## Ag3Co5 in No. 65
EAM (force field) results
volume per atom: 13.6 Å^3/atom

## ScY3Te8 in No. 5
DFT (PBEsol) results
volume per atom: 28.4 Å^3/atom

## Al5CuNi3Ir in No. 99
r2SCAN meta-GGA results
volume per atom: 12.3 Å^3/atom

## La3Sb2S in No. 164
PET-OMat-S (machine-learned potential) results
volume per atom: 31.7 Å^3/atom

## Pt5Se9Te in No. 8
rVV10 results
volume per atom: 22.3 Å^3/atom

## MnTiLaB2 in No. 22
MACE-MPA-0 (machine-learned potential) results
volume per atom: 14.7 Å^3/atom

## CsKV2N4 in I-4m2
WC results
volume per atom: 17.6 Å^3/atom

## V4ZrHf3C6N2 in No. 6
DFT (PBEsol) results
volume per atom: 10.3 Å^3/atom